Calculated properties

With HSEsol, we obtain for the (11-20) face of Li1 Lu1 Te2 in P-3m1 (6.3-Å-thick slab) a theoretical band gap of 2.09 eV.

Calculations on a nanosheet of Mo1 Re1 S3 Se1 in Cm (number of layers: 1) with rVV10 yield a theoretical band gap of 0.00 eV.

Calculations on the (010) face of S1 Se1 Tl4 in C2/m (8.7-Å-thick slab) with r²SCAN yield a theoretical band gap of 0.70 eV.

With PBEsol, we obtain for the (100) surface of CaPtH4 in Immm (11.6 Å film) a theoretical band gap of 1.15 eV.

Calculations on Al2S2Te in I41md with PBEsol yield a theoretical band gap of 2.55 eV.

Calculations on the (11-20) face of Co1 Ni5 in P-6m2 (4.9-Å-thick slab) with HSE06 yield a theoretical band gap of 0.00 eV.

Calculations on the (100) surface of BaCa4Te5 in C2/m (13.1 Å film) with HSE06 yield a theoretical band gap of 2.02 eV.

Calculations on RbErO2 in R-3m with HSE06 yield a theoretical band gap of 0.00 eV.

Calculations on the (010) face of Ag1 Bi2 F1 O3 in P21/m (5.3-Å-thick slab) with HSE06 yield a theoretical band gap of 3.15 eV.

With PBEsol, we obtain for the (10-10) face of Ag2 Ba1 Ga4 Pd1 in R-3m (5.1-Å-thick slab) a theoretical band gap of 0.00 eV.

With r2SCAN+rVV10, we obtain for C2 Cr3 Mo1 Nb1 in Cm a theoretical band gap of 0.00 eV.

With HSE06, we obtain for the (001) surface of BaWO4 in P21/m (7.3 Å film) a theoretical band gap of 4.08 eV.

Calculations on Hf1 O4 V1 in P21/c with HSE06 yield a theoretical band gap of 2.60 eV.

With HSE06, we obtain for scandium digermanide in P21/m a theoretical band gap of 0.00 eV. In experiments on ScGe2 (ZrSi2 type), the band gap is 0 eV (a metal, no gap).

Calculations on the (010) surface of Sc3TaNb2C6 in C2/m (9.5 Å film) with HSE06 yield a theoretical band gap of 0.00 eV.

Calculations on Pb2 Se1 Sn2 Te3 in Cm with sX-LDA yield a theoretical band gap of 0.29 eV.